DFT results

compound & space group & case & theory & average nearest-neighbor distance ⟨dNN⟩ [Å] & slab thickness between the outermost nuclei [Å] & shortest interatomic distance d_min [Å] \\
\hline
titanium chromium nitride TiCrN2 & P4/mmm, no. 123 & (1 1 0)-oriented surface, 4.2 Å slab & DFT-PBEsol & 1.971 & 2.283 & 1.953 \\